compound & space group & system & functional & remark & result \\
\hline
CdMn$_{4}$Se$_{4}$Te & Cm & - & DFT-PBEsol & not the ground state & D$_{calc}$ 4.884 g/cm^3; average nearest-neighbour interatomic distance 2.541 angstrom; lattice parameter a 13.96 angstrom; b-axis length 4.214 angstrom; c 10.31 angstrom; β angle of the conventional unit cell 119.6 ° \\
SrMgAsBr & P4/nmm & on the lattice of BaMgAsBr & PBE0-1/3 & - & calculated min. direct gap 3.048 eV \\
τ-AlMn & - & -0.8% biaxial strain parallel to (110) & SCAN & - & total magnetic moment per atom 1.3 μ_B/atom \\
CuS (copper sulfide) & P6$_{3}$mc & - & DFT-r2SCAN & - & calculated band gap 0.0 eV \\
MgCd$_{4}$S$_{5}$ (magnesium cadmium sulfide) & R3m & - & DFT-HSE06 & - & cell volume per atom 25 A^3/atom \\
Cu$_{3}$Mn intermetallic & R$\bar{3}$m & - & HSE12s & not the ground state & DOS near E$_{F}$ (about ±0.2 eV) 0.326 states/eV per atom; near-E$_{F}$ spin polarization -30.71 %; maximum local spin moment 4.512 μ_B \\
SrMg2H6 & P4/mmm & - & N12 & - & C$_{13}$ 31.30 GPa; C$_{33}$ 86.56 GPa; C$_{44}$ 20.12 GPa; Poisson's ratio ν$_{H}$ in the Hill approximation 0.247; longitudinal wave velocity of the polycrystalline aggregate 6.130 km s⁻¹; S-wave velocity of the polycrystalline material 3.555 km s⁻¹ \\
Co$_{3}$Sn$_{2}$Ge$_{2}$ (cobalt tin germanide) & Immm & - & PET-OMat-S (machine-learned potential) & - & cell volume per atom 16 A^3/atom \\